Task: estimate the r²SCAN result for Cs3Pb2F11 (I4/mmm) (species: F2).
Answer: decomposition energy per F2 released 2.51 eV per molecule and mass loss as F2 in the first decomposition step 1.5 %

Task: estimate the r²SCAN result for F6PdZn (R-3, no. 148).
Answer: decomposition energy per F2 released 3.18 eV per molecule and mass loss as F2 in the first decomposition step 6.6 %